Computed values

| compound | space group | method | calculated electronic band gap [eV] |
|---|---|---|---|
| Bi₁₆AuZr₁₅O₅₆ | P1, No. 1 | hybrid DFT (HSE06) | 1.31 |
| Na₂Th₈(CN₂)₅N₈ | R3̄m, No. 166 | hybrid DFT (HSE06) | 2.88 |
| YCuZr₂O₆ | R3̄m, No. 166 | hybrid DFT (HSE06) | 4.21 |
| Li₈Ge₂TeSe₇ | Pm, No. 6 | hybrid DFT (HSE06) | 2.67 |